Computed values

| crystal | space group | theory | result |
|---|---|---|---|
| CaRuAl₄ | Pmma | r2SCAN | unscreened Drude plasma energy 4.24 eV; lowest unscreened intraband plasma energy over electric-field directions 2.53 eV; lowest plasmon energy 15.43 eV; solar absorptivity of the opaque material 46 %; daylight transmittance of a 10 nm film 23 %; hyperbolic window width 0.00 eV |
| La₂CoGaSb | P4/mmm | r²SCAN+rVV10 | unscreened Drude plasma energy 3.73 eV; lowest unscreened intraband plasma energy over electric-field directions 3.53 eV; lowest plasmon energy 13.12 eV; solar absorptivity of the opaque material 51 %; daylight transmittance of a 10 nm film 26 %; hyperbolic window width 0.00 eV |
| Mo₂Pd₃Pt | Pmm2 | r2SCAN | unscreened Drude plasma energy 5.49 eV; lowest unscreened intraband plasma energy over electric-field directions 4.09 eV; lowest plasmon energy 22.87 eV; solar absorptivity of the opaque material 35 %; daylight transmittance of a 10 nm film 12 %; hyperbolic window width 0.00 eV |
| LaY₆In | P4/mmm | r2SCAN | unscreened Drude plasma energy 2.11 eV; lowest unscreened intraband plasma energy over electric-field directions 1.98 eV; lowest plasmon energy 11.74 eV; localised surface plasmon Q factor (−ε1/ε2) for 633 nm light 0.27; solar absorptivity of the opaque material 41 %; daylight transmittance of a 10 nm film 30 % |
| Cu₆Ga₂Al | C2/m | r2SCAN | unscreened Drude plasma energy 7.70 eV; lowest unscreened intraband plasma energy over electric-field directions 7.46 eV; lowest plasmon energy 15.41 eV; localised surface plasmon Q factor (−ε1/ε2) for 633 nm light 0.79; solar absorptivity of the opaque material 25 %; daylight transmittance of a 10 nm film 26 % |
| Zr₄InAlC₂ | P6̄m2 | r2SCAN | unscreened Drude plasma energy 3.83 eV; lowest unscreened intraband plasma energy over electric-field directions 1.72 eV; lowest plasmon energy 15.96 eV; solar absorptivity of the opaque material 49 %; daylight transmittance of a 10 nm film 28 %; hyperbolic window width 0.00 eV |
| K₃AgAu₂Cl₉ | P3̄m1 | r²SCAN+rVV10 | unscreened Drude plasma energy 2.65 eV; lowest unscreened intraband plasma energy over electric-field directions 2.20 eV; lowest plasmon energy 2.27 eV; width of the transparency window above the plasmon 1.64 eV; localised surface plasmon Q factor (−ε1/ε2) for 633 nm light 1.3; solar absorptivity of the opaque material 48 % |
| Sc₈Ag | I4/mmm | r2SCAN | unscreened Drude plasma energy 2.16 eV; lowest unscreened intraband plasma energy over electric-field directions 1.54 eV; lowest plasmon energy 12.27 eV; localised surface plasmon Q factor (−ε1/ε2) for 633 nm light 0.13; solar absorptivity of the opaque material 47 %; daylight transmittance of a 10 nm film 35 % |
| PdCuAl3 | Cmc21 | r2SCAN | unscreened Drude plasma energy 3.54 eV; lowest unscreened intraband plasma energy over electric-field directions 2.95 eV; lowest plasmon energy 16.76 eV; localised surface plasmon Q factor (−ε1/ε2) for 633 nm light 0.06; solar absorptivity of the opaque material 35 %; daylight transmittance of a 10 nm film 13 % |
| SrCu₂GaSe₄ | I4̄2m | r2SCAN | unscreened Drude plasma energy 1.95 eV; lowest unscreened intraband plasma energy over electric-field directions 1.50 eV; lowest plasmon energy 0.99 eV; width of the transparency window above the plasmon 0.00 eV; solar absorptivity of the opaque material 75 %; daylight transmittance of a 10 nm film 70 % |
| Co₂SbTe₂ | P6₃/mmc | r²SCAN+rVV10 | unscreened Drude plasma energy 3.93 eV; lowest unscreened intraband plasma energy over electric-field directions 2.24 eV; lowest plasmon energy 6.69 eV; localised surface plasmon Q factor (−ε1/ε2) for 633 nm light 0.02; solar absorptivity of the opaque material 45 %; daylight transmittance of a 10 nm film 31 % |
| Zr₃Ni₂PtZn₃ | P6̄2m | r2SCAN | unscreened Drude plasma energy 3.76 eV; lowest unscreened intraband plasma energy over electric-field directions 3.18 eV; lowest plasmon energy 14.46 eV; solar absorptivity of the opaque material 42 %; daylight transmittance of a 10 nm film 17 %; hyperbolic window width 0.00 eV |